β-AlxIn1−xGaO3 (x = 0.5)/β-(AlxGa1−x)2O3 (x = 0.625) heterojunction grown on β-Ga2O3(010) by a dielectric-dependent hybrid with spin–orbit coupling → E_c(second layer) - E_c(first layer) 1.383 eV, theoretical band gap E_g of the first layer 4.691 eV, theoretical band gap E_g of the second layer 6.367 eV
P21/m ZrTe3(001) on P63/mmc CaIn2P2(10-10) by r2SCAN+rVV10 with HSE06 band edges (remark: this method failed a lab check: a barrier's change between two metals on one substrate) → electron barrier height 1.52 eV, hole barrier height -0.38 eV
BaTixGe1−xO3 (x = 0.75)/BiGaO3 heterojunction grown on BaTi0.75Ge0.25O3(001) by a dielectric-dependent hybrid with spin–orbit coupling → E_v(first layer) - E_v(second layer) -1.067 eV, theoretical band gap E_g of the first layer 3.346 eV, theoretical band gap E_g of the second layer 2.982 eV
InGaSb2(100) [P-4m2] [zincblende (110)] covered by GaSb(110) [F-43m] by r2SCAN+rVV10 with dielectric-dependent hybrid r2SCAN band edges (remark: not checked against measurements) → E_v(film) - E_v(substrate) -0.11 eV, E_c(film) - E_c(substrate) 0.41 eV
Sn substituting for Si at the ScSi(010)/Si(001) interface, areal density 1.69 × 10¹⁴ cm⁻² by HSE06 hybrid DFT (remark: an idealized interface; the same calculation in r2SCAN failed its lab check) → energy change on moving the impurity from bulk silicon to the interface -0.04 eV, interfacial segregation energy relative to bulk ScSi -0.20 eV, site energy inside ScSi with respect to that inside Si 0.16 eV
YSi2(101) [I41/amd]/Tb2O2Te(102) [I4/mmm] by r2SCAN+rVV10 with HSE06 band edges (remark: this method failed a lab check: a barrier's change between two metals on one substrate; 4f levels left out) → electron barrier height 0.23 eV, hole barrier height 1.54 eV
Mo3Si on top of Si(110), with segregated Be by r2SCAN meta-GGA → interfacial energy σ 1.19 J m-2
La0.5Bi0.5Ga0.25Lu0.75O3/PbZrO3 heterojunction grown on La0.5Bi0.5Ga0.25Lu0.75O3(001) by a dielectric-dependent hybrid with spin–orbit coupling → E_v(first layer) - E_v(second layer) 0.050 eV, theoretical band gap E_g of the first layer 3.875 eV, theoretical band gap E_g of the second layer 3.566 eV
NbSi2 on top of BAs(001) by r2SCAN with HSE06 band edges (remark: this method failed a lab check: a barrier's change between two contacts on one III–V crystal; this method failed a lab check: a barrier's change between two nitrides or other such compounds on Si or Ge) → electron barrier height 1.40 eV, hole barrier height 0.36 eV
GaP on Si(001) with Tl incorporated on Si sites at the interface, areal density 1.69 × 10¹⁴ cm⁻² by HSE06 hybrid DFT → energy with respect to the main interfacial site when replacing Si in the silicon interior 0.70 eV, energy on the substitutional site in the first atomic layer of Si relative to the main interface site 0.00 eV
Sc3Si5 on top of Si(100), with segregated Er by r2SCAN meta-GGA → interfacial energy σ 0.57 J m-2
K2S(111) [Fm-3m] covered by InGaSb2(100) [P-4m2] [zincblende (110)] by r2SCAN+rVV10 with HSE06 band edges → E_v(film) - E_v(substrate) 0.34 eV, E_c(film) - E_c(substrate) -2.90 eV